DFT results

When ordered AlSb$_{0.375}$P$_{0.625}$ (C2, monoclinic) is calculated with mBEEF, the hole mass (harmonic mean over directions) is 0.380 m_e. When PtLi$_2$Br$_6$ (P$\bar{3}$1m, trigonal) is calculated with DFT-LDA, the hole mass (harmonic mean over directions) is 1.630 m_e. We ran r2SCAN meta-GGA on Pb$_4$Mg$_4$Te$_3$SSe$_4$ (P1, triclinic) and found that its hole mass (harmonic mean over directions) is 0.457 m_e and its energy of mixing from MgPbSSe and MgPbTeSe in the C2/m structure is 7.196 meV/atom. We ran HSE06 hybrid DFT on SnSiO4 (F-43m) (remark: doubtful: the cell isn't fully relaxed) and found that its hole mass (harmonic mean over directions) is 3.101 m_e and its energy of mixing from SiO2 and SnO2 in the Fd-3m structure is 14.85 meV/atom. When antimony trisulfide (P$\bar{1}$, triclinic) is calculated with DFT-LDA, the hole mass (harmonic mean over directions) is 1.605 m_e. When InAlGaN$_3$ (Cc, monoclinic) is calculated with DFT (PBEsol) (remark: doubtful), the hole mass (harmonic mean over directions) is 0.419 m_e. When Al$_4$InAs$_2$Sb$_3$ (Cm, monoclinic) is calculated with DFT (PBEsol), the hole mass (harmonic mean over directions) is 0.157 m_e. When CoS2Cl2 (C2/m) is calculated with r²SCAN+rVV10, the hole mass (harmonic mean over directions) is 1.017 m_e. We ran WC on In3Al2N2P3 (Imm2) and found that its hole mass (harmonic mean over directions) is 0.162 m_e. We ran N12 on Bi$_2$Ba$_5$O$_2$ (C2/m, monoclinic) (remark: doubtful) and found that its hole mass (harmonic mean over directions) is 1.068 m_e. When an isolated sheet of ScSe$_2$ (P$\bar{1}$, triclinic) (3-layer) is calculated with r2SCAN meta-GGA, the hole mass (harmonic mean over directions) is 1.252 m_e. We ran MS-PBEl on K$_2$CsAt$_3$ (P$\bar{3}$m1, trigonal) and found that its hole mass (harmonic mean over directions) is 1.240 m_e.